Simulation summary

- HfFePtAl (space group F-43m): HSE06 hybrid DFT (remark: doubtful: it includes the strain energy of another functional's geometry) ΔEf -0.69 eV per atom
- B20 TcSi, neutral antisite Si on the Tc sublattice, supercell of 32 atoms: DFT (PBEsol) density of states within about 0.4 eV of the Fermi energy 0.625 states/eV per atom